DFT results

Calculations on a recoiling N atom in BN (h-BN structure, bonded to 3 B, 192-atom cell, 0 K, r2SCAN+rVV10 lattice parameters, PKA direction [1 -0.55 -0.45 -0.43] in four-index notation, 45° off-bond, 0.6 Å impact parameter on the N atom 5.0 Å ahead, individual trajectory, recoil energy 24.8 eV) with r2SCAN molecular dynamics yield a number of vacant B sites left of 0.00, a number of vacant N sites left of 1, a number of atoms left out of place (interstitial, shifted or on another element's site) of 2, a number of atoms that took a like atom's site of 0.00 and a final distance of the struck atom from its site of 2.5 Å.